First-principles data

## gaseous Pb(OH)2, name: dihydroxolead
ωB97M-V//ωB97X-D3(BJ) results
weight of Pb-centered 6p orbitals in the relaxed anion's excess-electron orbital: 90 %
weight of O-centered 2p orbitals in the relaxed anion's excess-electron orbital: 6 %
excess-electron orbital RMS radius (optimised anion): 2.3 Å